DFT results

Task: estimate the r²SCAN result for Ta2VB4 (space group Immm).
Answer: 400–700 nm absorption cross section per volume of a sphere in water in the small-particle limit 13 μm²/μm³ and 700–1350 nm absorption cross section per volume of a sphere in water in the small-particle limit 5.7 μm²/μm³

Q: What does r²SCAN give for SrCaAg$_3$ (space group Cmcm)?
A: The 400–700 nm absorption cross section per volume of a sphere in water in the small-particle limit is 37 μm²/μm³ and the 700–1350 nm absorption cross section per volume of a sphere in water in the small-particle limit is 6.6 μm²/μm³.

Task: estimate the r²SCAN result for LaGa (space group Pm$\bar{3}$m).
Answer: 400–700 nm absorption cross section per volume of a sphere in water in the small-particle limit 16 μm²/μm³ and 700–1350 nm absorption cross section per volume of a sphere in water in the small-particle limit 3.2 μm²/μm³

Task: estimate the r²SCAN result for CaRh$_6$Si$_4$ (space group P$\bar{6}$m2).
Answer: 400–700 nm absorption cross section per volume of a sphere in water in the small-particle limit 15 μm²/μm³ and 700–1350 nm absorption cross section per volume of a sphere in water in the small-particle limit 4.5 μm²/μm³

Task: estimate the r²SCAN result for YMgPd (space group P$\bar{6}$2m).
Answer: 400–700 nm absorption cross section per volume of a sphere in water in the small-particle limit 27 μm²/μm³ and 700–1350 nm absorption cross section per volume of a sphere in water in the small-particle limit 5.7 μm²/μm³

Q: What does r²SCAN give for Ca$_3$Cu$_2$Ge$_3$ (space group Cmcm)?
A: The 400–700 nm absorption cross section per volume of a sphere in water in the small-particle limit is 15 μm²/μm³ and the 700–1350 nm absorption cross section per volume of a sphere in water in the small-particle limit is 8.0 μm²/μm³.

Task: estimate the r²SCAN result for SrCuP2 (space group Cmcm).
Answer: 400–700 nm absorption cross section per volume of a sphere in water in the small-particle limit 22 μm²/μm³ and 700–1350 nm absorption cross section per volume of a sphere in water in the small-particle limit 4.8 μm²/μm³

Task: estimate the r2SCAN+rVV10 result for PtIrTe3 (space group R-3m).
Answer: 400–700 nm absorption cross section per volume of a sphere in water in the small-particle limit 16 μm²/μm³ and 700–1350 nm absorption cross section per volume of a sphere in water in the small-particle limit 7.1 μm²/μm³